Within r2SCAN+U, a neutral Li vacancy in Li2FeF5 in C2/c (Li-rich) is found to have an energy of formation of 6.66 eV.
Within r2SCAN+rVV10, the In7Te10 (10-11) surface in #155 (terminated by InTe0.5 (out of In2Te2) over InTe2, In, Te, In, 2 Te, In, In, Te, Te, Te, Te, Te, In, In, 2 Te, In, Te, In, InTe2, In2Te2 and Te and, on the other side, terminated by InTe1.5 (out of In2Te2) over Te) is found to have a mean surface excess energy per unit area of 0.51 J m⁻², an energy of filled surface states above the top of the valence band of 0.37 eV, an E_CBM − ESS (lowest unoccupied surface state) of 0.52 eV and an isotropic part of the mean tensile surface stress of 0.1 N/m.
Within r²SCAN, the kesterite copper zinc tin selenide (001) surface (terminated by 2 Se over CuZn) is found to have a WF of 5.72 eV.
Within r2SCAN with HSE06 band edges, a Li substitutional on Ca in Ca3MgO4 in #65 (Wyckoff site 2a, x = 0, y = 0, z = 0) is found to have an unpaired electron count at charge +1 of 0.00, an unpaired electron count at charge 0 of 1 and an unpaired electron count at charge -1 of 0.00.
the AgCuTiTe3 (010) surface in #12 (terminated by AgCuTiTe3 over AgCuTiTe3, from the bulk band edges) was studied in HSE, where its IP equals 5.29 eV.
Within r2SCAN with HSE06 band edges, Mg on the Ge site in ilmenite-type magnesium metagermanate in #148 (remark: further charges may be stable) is found to have a 300 K emission peak width (FWHM) for capture of a CBM electron by the -1 charge state of 0.72 eV.
Within r2SCAN with HSE06 band edges, Zr on La's site in BaLa2ZnO5 in I4/mcm (remark: further charges may be stable) is found to have an unpaired electron count at charge +1 of 0.00 and an unpaired electron count at charge 0 of 1.
Mg on Ga's site in ZnGa2S4 in P-42m (in the growth that favours it most) was studied in r2SCAN with HSE06 band edges (remark: further charges may be stable), where its energy of formation for net charge 0 with the electron chemical potential at the VBM equals 1.44 eV and its energy of formation for net charge -1 with the electron chemical potential at the VBM equals 2.12 eV.
Within r²SCAN, the (100) surface of CaIrO3 (calcium iridate) in #63 (terminated by CaIrO3 over CaIrO3) is found to have an on-site magnetic moment μ of the outermost Ir atoms of 0.15 Bohr magnetons.
I on Se's site in Sr2Ge2Se5 in P21/c (site 4e at 0.32 0.51 0.29, in the growth that favours it most) was studied in r2SCAN+rVV10 with HSE06 band edges (remark: further charges may be stable), where its formation energy with the Fermi level at midgap equals 0.64 eV.
Within r²SCAN, the (001) surface of La3Ni in Pnma (ending in Ni over La) is found to have a perpendicular relaxation of the outermost nickel atoms away from the slab's central plane of -1.09 Å.
Within r2SCAN with HSE06 band edges, a vanadium vacancy defect in Ag2VO2(AsO4) in #2 (remark: further charges may be stable) is found to have an unpaired electron count at charge +1 of 0.00, an unpaired electron count at charge 0 of 1, an unpaired electron count at charge -1 of 2, an unpaired electron count at charge -3 of 2, an unpaired electron count at charge -4 of 1 and an unpaired electron count at charge -5 of 0.00.